DFT results

crystal & space group & method & Ba-site V$_{zz}$ [×10²¹ V/m²] & (V$_{xx}$ − V$_{yy}$)/V$_{zz}$ at the Ba site & Ba NQCC (absolute value) [MHz] & highest pure quadrupole resonance frequency of barium [MHz] & Mn-site V$_{zz}$ [×10²¹ V/m²] & (V$_{xx}$ − V$_{yy}$)/V$_{zz}$ at the Mn site \\
\hline
MnBaBr$_{5}$ & #15 & r²SCAN+U+rVV10 & 4.31 & 0.34 & 24.6 & 12.5 & 3.15 & 0.13 \\